First-principles data

When MnB3 (C2/m) is calculated with DFT (r2SCAN), the volume is 7.4 Å³/atom.